{"formula": "gaseous MnEt(CO)5", "case": "name: pentacarbonyl(ethyl)manganese", "xc": "r2SCAN-D4//ωB97X-D3(BJ)", "remark": "not checked against measurements", "EA_adiab [eV]": 0.83, "vertical detachment energy (VDE) of the anion [eV]": 2.19}
{"formula": "gaseous SiCpF2", "case": "name: (cyclopentadienyl)difluorosilicon", "xc": "B2GP-PLYP-D3(BJ)//ωB97X-D3(BJ)", "remark": "not checked against measurements", "EA_adiab [eV]": 2.17, "vertical detachment energy (VDE) of the anion [eV]": 2.99}